DFT results

orthorhombic C6Co3ThY5 (space group Imm2, orthorhombic) by r2SCAN => calculated bandgap energy 0.0 eV
SrI2-type calcium chloride by HSE06 => calculated bandgap energy 7.1 eV; vs experiment: CaCl2 (Pnnm): band gap 10.5 eV (single crystal, XPS and quantum yield)
hexagonal AlFe3Ir2O9 (space group P63/mcm, hexagonal) by HSE06 => calculated bandgap energy 1.1 eV
triclinic In2NbO3 (space group P1, triclinic) by r2SCAN => calculated bandgap energy 0.0 eV
cubic manganese telluride (space group F-43m, cubic) by r2SCAN+rVV10 => calculated bandgap energy 1.9 eV; vs experiment: MnTe (zincblende, F-43m): band gap 3.2 eV (film)
orthorhombic Hg2K2O4 (space group Cmmm, orthorhombic) by HSE06 => calculated bandgap energy 1.4 eV
AuSn2SiAs3 (space group Pc) by r2SCAN => calculated bandgap energy 0.0 eV
rhombohedral OSSn (space group R-3m, rhombohedral) by r2SCAN+rVV10 => calculated bandgap energy 2.0 eV
hexagonal FeO9RhZn6 (space group P63/mmc, hexagonal) by r2SCAN+U => calculated bandgap energy 0.4 eV
hexagonal Be5CaP4 (space group P63mc, hexagonal) by HSE06 => calculated bandgap energy 0.4 eV
monoclinic CMn2N2S2 (space group C2/m, monoclinic) by HSE06 => calculated bandgap energy 1.3 eV
TcCoSi2 (space group P21), no spin by r2SCAN => calculated bandgap energy 0.0 eV
rhombohedral La2O12Sm3Th3 (space group R3m, rhombohedral) by r2SCAN0 (remark: 4f levels left out) => calculated bandgap energy 1.5 eV
NiWS4 (space group Ibam) by DD-r2SCANH with spin-orbit coupling => calculated bandgap energy 2.7 eV
Y2FeRu (space group I4/mmm) by r2SCAN => calculated bandgap energy 0.0 eV
tetragonal Ba3Cl2Mo2O5 (space group I4/mmm, tetragonal) by HSE06 => calculated bandgap energy 2.3 eV